| formula | space group | case | theory | remark | result |
|---|---|---|---|---|---|
| rutile TiO2 | P42/mnm | Al on Ti's site next to interstitial H, charge -1, spin 1/2, about C1 symmetry, nucleus: O with 3 Ti at 1.88 to 2.04 Å, 2.04 Å from the atom with the most spin | r2SCAN on HSE06 geometries | in a test radical the isotropic part was over 25% off the all-electron value | isotropic ¹⁷O hyperfine coupling a 3.38 MHz; axial ¹⁷O hyperfine coupling b (A∥ = a + 2b) -1.83 MHz |
| monoclinic HfO2 | P21/c, #14 | Ti atom occupying a Hf lattice site adjacent to a Sn atom occupying a Hf lattice site (Ti_Hf–Sn_Hf), charge -1, spin 1/2, about C1 symmetry, nucleus: Hf with 7 O at 2.05 to 2.25 Å, 3.38 Å from the atom with the most spin | r2SCAN on HSE06 geometries | - | net spin on the atom (in its Voronoi cell) 0.004 electrons |
| α-cristobalite SiO2(101) with a single-silanol density of 4.9 nm⁻² | - | reaction O-H* + GeCl4 + MeNH2 → O-GeCl3* + MeNH2·HCl (first ligand exchange), 1.63 nm² cell | transition-state theory on HSE06-D3(BJ)//r2SCAN+rVV10 with a ωB97M-V cluster correction | r2SCAN+rVV10 missed its lab check on barriers; the products lie above the transition state | log10 of the rate constant of crossing the barrier in s⁻¹ (from the adsorbed state, 100 °C) 6.0; log10 of the rate constant of crossing the barrier in s⁻¹ (from the adsorbed state, 200 °C) 7.2; log10 of the rate constant of crossing the barrier in s⁻¹ (from the adsorbed state, 300 °C) 7.9; log10 of the rate constant of crossing the barrier in s⁻¹ (from the adsorbed state, 400 °C) 8.4 |
| reaction Al(dmap)(CH3)2* → Al(CH3)2* + dmap* on Al/Ni-terminated NiAl(110) precovered with 2.4 dmap per nm² | - | 1.64 nm² cell, dmap: 1-dimethylamino-2-propoxide | harmonic transition-state theory on RPBE//rev-vdW-DF2 | the layer has a lower arrangement that the search missed; the layer rearranges into a higher form than its reference, and a lower one may exist; may be too fast, as any rise to the separated fragments isn't counted | log10 of the reaction probability per collision from the gas (300 °C, if the layer doesn't block it) -34.7 |
| ZrF4 (β polymorph), (100) surface | - | reaction Zr(OH)4* → Zr vacancy + Zr(OH)4(g) at a top Zr atom (originally bonded to 6 F), 1.54 nm² cell | rev-vdW-DF2//r2SCAN+rVV10 | not checked against measurements | desorption energy of the etch product 3.50 eV |
| OsSi | Pm-3m, #221 | freestanding 0.47-nm-diameter nanowire oriented along the [100] direction, 4 atoms per repeat, as Os2Si2 | r2SCAN | - | share of the bulk's bonds lost in the ideal cut (bonds of up to 3.05 Å) 50 %; share of undercoordinated atoms in the ideal cut 100 % |
| a-In–Ga–Zn–O with cation ratio In:Ga:Zn = 1:1:2 | - | O atom (bonded to 1 In, 1 Ga and 2 Zn at 1.87 to 2.16 Å), defect-free, quenched sample 8 | r2SCAN | such values missed their lab check; a learned potential made the glass; the sign means little, as η is near 1 | quadrupole coupling C_Q of ¹⁷O 3.09 MHz; field-gradient asymmetry η 0.92 |
| initially bare Cu(100), then modified (added Cl: 7.9 per nm²) | - | recoil ejection of CuCl from the surface, kick along the outward normal to the group CuCl as a whole with ligands that it shared with its neighbours, which has 8 Cu-Cu, 1 Cu-Cl and 3 Cl-Cu bonds to the surface and whose Cu lies 1.66 Å below the highest atom, 1.01 nm² cell at 0 K, one trajectory after a recoil of 6.533 eV | r2SCAN molecular dynamics | - | rise of the CuCl (at 15.45 fs) 0.54 Å; rise of the CuCl (at 31.66 fs) 1.05 Å; rise of the CuCl (at 48.14 fs) 1.53 Å; rise of the CuCl (at 68.43 fs) 2.08 Å; rise of the CuCl (at 85.9 fs) 2.53 Å; rise of the CuCl (at 107.22 fs) 3.05 Å |
| SiHCl3(ads) → SiCl3(ads) + H(ads) on NiSi2(111) (Si termination, Cl precoverage 8.7 nm⁻²) | - | 1.15 nm² cell | harmonic transition-state theory on rev-vdW-DF2 | this method missed its lab check on clean surfaces' barriers; the barrier may be too high, as the path starts above the reactants' lowest state; the surface itself rearranges; the layer rearranges into a higher form than its reference, and a lower one may exist; may be too fast, as any rise to the separated fragments isn't counted | log10 of the reaction probability per collision from the gas (300 °C, if the layer doesn't block it) -23.3 |
| Hf_W+O_Se complex, two substituents on neighbouring sites, in isolated free-standing monolayer 2H-WSe2 | - | - | rev-vdW-DF2 | not checked against measurements | formation energy when neutral (from hcp Hf, O2 gas, bcc W and solid Se) -3.07 eV |
| wurtzite GaN | P63mc | S on N's site next to a vacancy of Ga, charge 0, spin 1, about C1 symmetry, nucleus: Ga with 4 N at 1.93 to 1.95 Å, 1.93 Å from the atom with the most spin | r2SCAN on HSE06 geometries | the isotropic part lacks core polarization; in a test radical the isotropic part was over 25% off the all-electron value | isotropic ⁶⁹Ga hyperfine coupling a -54.1 MHz; axial ⁶⁹Ga hyperfine coupling b (A∥ = a + 2b) 0.62 MHz |
| SiHCl2* on PF3-precovered Ni-terminated δ-Ni2Si(100) (cell axes ordered b < a < c, 2.9 PF3 per nm²) | - | 1.05 nm² cell | RPBE//rev-vdW-DF2 | the same calculation in rev-vdW-DF2 missed its lab check on clean surfaces; the layer rearranges into a higher form than its reference, and a lower one may exist | formation energy (against HCl(g), SiH4(g) and H2(g)) -1.86 eV; change in adsorption energy from the clean surface (positive if weaker) 0.47 eV |
| indium gallium oxide (amorphous, 1 In per 2 Ga) | - | O atom (bonded to 1 In and 2 Ga; 2.86 Å from the defect) at interstitial H (charge -1; as a hydroxyl; nearest metals Ga at 2.4 Å, Ga at 2.5 Å, Ga at 2.8 Å, In at 2.9 Å and In at 3.2 Å) | LAK on r2SCAN geometries | such values missed their lab check; a learned potential made the glass; metals trap two of the electrons, and in HSE06 such forms are almost never as stable as charge +1; includes a lasting rearrangement of the glass | quadrupole coupling C_Q of ¹⁷O 4.99 MHz |
| bilayer of α-In2Se3-type Al2Te3, upper layer fourfold side up and lower layer fourfold side down, sliding from AbBcA BaCcB to AbBcA CbAaC stacking | - | sites lettered from the bottom, anions in capitals | LDA | the same calculation in r2SCAN+rVV10 missed its lab check | width of a shear domain wall (Frenkel-Kontorova model) 3.74 nm |
| N3≡Ga• + CH3 near the polar-face Si3N4/GaN interface | - | 0.6 Å into the GaN from interface 1, the Ga face, (0001), of GaN against Si3N4 | HSE06 | one site in one model; a metastable level; the glass itself may hold the carrier; a lower structure may be missing; the carrier is trapped on other atoms nearby; its depth differs with its charge; this method missed its lab check | transition level above valence band of GaN (+1/0) 0.55 eV |
| a-In–Ga–Zn–O with cation ratio In:Ga:Zn = 1:4:1 | - | O atom (bonded to 2 Ga and 1 Zn at 1.81 to 2.04 Å), defect-free, quenched sample 6 | r2SCAN | such values missed their lab check; a learned potential made the glass | quadrupole coupling C_Q of ¹⁷O 4.88 MHz; field-gradient asymmetry η 0.47 |